Calculated properties

The (100) surface of PtNiGe2 (space group Pmn21) (7.2 Å film) was studied in DFT-PBE, where its density of states within about 0.2 eV of the Fermi energy equals 0.516 states/eV per atom.

InCu₃O₂ (space group R-3m, no. 166) was studied in DFT (LDA), where its density of states within about 0.2 eV of the Fermi energy equals 0.071 states/eV per atom.